Calculated properties

| formula | case | theory | remark | result |
|---|---|---|---|---|
| anatase-phase TiO<sub>2</sub>(001) slab, originally clean, partially S-exchanged (10.9 O per nm² replaced) | A = 1.28 nm² per surface cell | r2SCAN+rVV10 | a rebuilt layer, which a real surface needn't reach; from a provisional projection; the starting surface has a lower form | mean ICOHP in the starting surface of the titanium–oxygen back bonds that remain intact, surface Ti subsequently bonded to 2 added S -4.20 eV; mean ICOHP of remaining titanium–oxygen back bonds after the modification at surface Ti attached to 2 added S -4.29 eV |
| hydroxylated monoclinic ZrO<sub>2</sub> (001) slab, 7.5 bridging OH per nm², 3.7 OH per nm² replaced by F | A = 1.07 nm² per surface cell | r2SCAN+rVV10 | from a provisional projection | mean ICOHP in the starting surface of the zirconium–oxygen back bonds that remain intact, surface Zr subsequently bonded to 1 added F -4.35 eV; mean ICOHP of remaining zirconium–oxygen back bonds after the modification at surface Zr attached to 1 added F -4.36 eV |